Calculated properties

At the r2SCAN meta-GGA level, IrSb₂ (010) (P2₁/c) (9.8 Å film) shows a work function of 4.80 eV.
At the DFT (PBEsol) level, a (001) thin film of YScSb₂ (about 8 Å thick ({110} on the underlying cubic axes), with Bi for the outermost Sb) shows a work function of 4.04 eV.
According to TASK, MgYRh (101̄0) (P6̄2m) (6.3 Å film) has a work function of 2.74 eV.
According to DFT (PBEsol), the (001) surface of BaIn3Bi2 (C2/m) (7.9 Å film) has a work function of 2.97 eV.
At the DFT (PBEsol) level, CoNi₃Cu₂ (100) (Pmn2₁) (6.2 Å film) shows a work function of 4.63 eV.
According to HSE06 hybrid DFT, CaMgAu₄In₂ (112̄0) (R3̄m) (11.9 Å film) has a work function of 4.04 eV.
According to r²SCAN+rVV10, Ti₂Rh₃ (001) (I4/mmm) (22.4 Å film) has a work function of 4.33 eV.
According to BLYP, LaRuSn (001) (C2/m) (9.9 Å film) has a work function of 1.99 eV.
At the DFT (PBEsol) level, SrIn₅ (100) (Cmmm) (7.0 Å film) shows a work function of 3.56 eV.
According to mBEEF, CaRuB (100) (P4/nmm) (9.9 Å film) has a work function of 3.57 eV.
At the DFT-LDA level, a (111) thin film of AuGa₂ (about 10 Å thick, with In for the outermost Ga) shows a work function of 4.26 eV.
According to r2SCAN meta-GGA, Mg₃Ir₂Cu (100) (Cmmm) (4.3 Å film) has a work function of 3.31 eV.
According to r2SCAN meta-GGA, Sc₆Zr₂Ag (101̄0) (P6̄2m) (14.6 Å film) has a work function of 3.61 eV.
At the HSE06 hybrid DFT level, the (11-20) surface of ZrCuSn (P-6m2) (8.8 Å film) shows a work function of 4.25 eV.
According to r2SCAN meta-GGA, Pd₇In (100) (I4/mmm) (7.8 Å film) has a work function of 4.90 eV.
At the MGGAC level, a (101) film of NbIr (about 9 Å thick, with V for the outermost Nb) (remark: doubtful) shows a work function of 4.59 eV.
According to r2SCAN meta-GGA, Ti₂Co₃Al₂ (112̄0) (R3m) (4.1 Å film) (remark: doubtful) has a work function of 3.94 eV.
According to r2SCAN meta-GGA, the (110) surface of TiNbPdZn (P4mm) (4.0 Å film) has a work function of 4.01 eV.
At the r²SCAN+rVV10 level, Co₃Pt₄Cu (110) (P4/mmm) (9.5 Å film) shows a work function of 5.14 eV.
According to DFT (PBEsol), MnRh₃Ga₂ (112̄0) (P3̄m1) (4.2 Å film) has a work function of 4.82 eV.
At the r2SCAN meta-GGA level, V₉Mo (110) (C2/m) (8.0 Å film) shows a work function of 4.25 eV.
At the HSE06 hybrid DFT level, Ir₂Co₃Ag (112̄0) (P3m1) (8.0 Å film) shows a work function of 4.34 eV.
According to r²SCAN+rVV10, Y₃AlSe₂ (001) (Immm) (6.3 Å film) has a work function of 2.96 eV.
According to DFT (PBEsol), the (10-10) surface of V2WB6 (P6/mmm) (13.6 Å film) has a work function of 5.36 eV.
According to BLYP, Y₅Ir₄Ni (110) (P4/mmm) (7.1 Å film) has a work function of 2.86 eV.
At the DFT-LDA level, the (100) surface of CaNi3Sb2 (C2/m) (14.2 Å film) shows a work function of 4.16 eV.
According to AM05, a (100) thin film of YPdBC (about 9 Å thick (on the ordered crystal's own axes), with Rh for the outermost Pd) has a work function of 3.54 eV.
At the HSE06 hybrid DFT level, AgCu₉ (100) (Cmmm) (7.3 Å film) shows a work function of 4.24 eV.
At the r2SCAN meta-GGA level, a (101) thin film of Nb₈Ru (about 9 Å thick ({310} on the underlying cubic axes), with Ta for the outermost Nb) shows a work function of 3.79 eV.
According to HISS, V₄MoMn₅ (110) (P4/mmm) (8.1 Å film) has a work function of 4.89 eV.
At the r2SCAN meta-GGA level, the (100) surface of TaNbIn (I4mm) (8.7 Å film) shows a work function of 3.74 eV.
According to HSE12, Cr₈N (100) (P4₂/mnm) (4.1 Å film) has a work function of 4.95 eV.